[r2SCAN and HSE06] tetragonal AgB2O4 (I-42d, tetragonal): strongest IR peak position = 925 cm^-1, I_IR of the strongest band = 1324 km/mol, total IR intensity = 7072 km/mol, frequency of the highest polar LO mode = 1172 cm^-1
[r2SCAN+U and HSE06] tetragonal CrSnVO6 (P42nm, tetragonal): largest squared electromechanical coupling factor for thickness-shear vibration = 1.8 %, maximum effective transverse piezoelectric stress constant of a clamped thin film = 1.12 C m⁻², energy harvesting figure of merit in the optimum orientation = 4.0 GPa